Calculated properties

compound	space group	functional	bulk modulus [GPa]
Bi2Sb2SeTe5	No. 10	PET-OMat-S+D3(BJ) (machine-learned potential)	39
PdTa5	No. 123	EAM (force field)	189
AgMn2Pt	No. 22	PBEsol	144
Pd6SnSr2	No. 12	r2SCAN	97
Cs2ZnSnSe4	I-42m	PBEsol	22
Al3Cu7	No. 12	PBEsol	148
CoFe8Ni	No. 156	EAM (force field)	115
BaKSb	No. 216	PBEsol	21